compound, space group, functional, result
Al3 Au1 La3 Sn2, P-62m, r²SCAN, absorptive part of the interband relative permittivity at 0.5 eV 29; absorptive part of the interband relative permittivity at 0.75 eV 21; absorptive part of the interband relative permittivity at 1 eV 36; absorptive part of the interband relative permittivity at 1.25 eV 35; absorptive part of the interband relative permittivity at 1.5 eV 30; absorptive part of the interband relative permittivity at 2 eV 25
Al1 Ga1 Zn4, F-43m, r²SCAN, absorptive part of the interband relative permittivity at 3 eV 5.0; absorptive part of the interband relative permittivity at 5 eV 1.1